antifluorite Ca2Ge by DFT (PBEsol) => a 7.117 Å, density ρ 2.815 g/cm^3, average distance from each atom to its closest neighbor 3.082 Å, mean Ca–neighbor distance (4 nearest neighbors) 3.082 Å
BN in F-43m, +1% biaxial strain in the (111) plane by DFT (PBEsol) => a 3.630 Å, density ρ 3.448 g/cm^3, average distance from each atom to its closest neighbor 1.561 Å, shortest bond length from B to its first coordination sphere 1.561 Å, longest B–neighbour distance in the first coordination sphere 1.575 Å, lattice strain perpendicular to the (111) planes -0.162 %; vs observed: unstrained BN (cubic (β), F-43m): density = 3.48 g/cm³; unstrained BN (zincblende, F-43m): a = 3.615 Å (298 K)